Calculated properties

| Formula | Space group | System | Functional | 300 K Seebeck coefficient when doped to 1e+18 carriers per cubic centimeter [uV/K] | 300 K Seebeck coefficient when doped to 1e+19 carriers per cubic centimeter [uV/K] |
|---|---|---|---|---|---|
| HgZnSeS | R3m | electrons | HSE06+SOC | -212 | -71 |